Simulation summary

crystal; system; functional; remark; result
single Mn atom adsorbed on Ir(111); -; RPBE; the same calculation in r2SCAN+rVV10 missed its lab check on metal adatoms; ΔE_ads from the free atom (negative = exothermic) -3.285 eV
amorphous SiO2 with 4.1 OH per nm²; "C atom (in a molecule with no bond to the surface; bonded to H, N and C; one of 2 alike) of intact adsorbed pyrrole, coverage 0.69 per nm²"; PBEsol ΔSCF on r2SCAN+rVV10 geometries; "its lab check passed, but had no case like this; one small patch, and a learned potential made the glass; the surface is metastable, as it has a lower form"; C 1s core-electron binding energy (CEBE) from the adsorbate-free substrate's vacuum level on a scale anchored to one measured line 290.87 eV